| Compound | Case | Method | Remark | Result |
|---|---|---|---|---|
| Si(100)-(2×1), with one H on each dimer atom | surface Si atom (bonded to 3 Si, and to C of the adsorbate; level with the adsorbate-free surface's top heavy atom) beside reacted C2H4 (turned into C2H5 (with H from the slab, on Si)), coverage 0.85 per nm² | r2SCAN ΔSCF on r2SCAN+rVV10 geometries | other products may be lower | Si 2p3/2 BE (vs. E_vac of the adsorbate-free surface, one-point calibration to experiment) 104.04 eV; Si 2p3/2 relative binding energy (substrate line set to zero) 0.19 eV; initial-state contribution to the Si 2p3/2 core-level shift relative to the substrate peak -0.05 eV; Si 2p3/2 XPS shift due to final-state effects, measured from the substrate's own peak 0.24 eV |
| hydroxylated α-cristobalite SiO2(101) (single silanols, 4.9 OH/nm²) | Si atom (in Cl5Si2; bonded to 2 Cl and Si, and to O of the surface) of the adsorbed product of the step O-H* + Si2Cl6 → O-Si(SiCl3)Cl2* + HCl (SiCl3 = trichlorosilyl), adsorbed at an areal density of 0.61/nm² | HSE06 ΔSCF on r2SCAN+rVV10 geometries | its lab check passed, but had no case like this; the product may have lower forms | Si 2p3/2 BE (vs. E_vac of the adsorbate-free surface, one-point calibration to experiment) 108.77 eV; Si 2p3/2 relative binding energy (substrate line set to zero) 0.08 eV |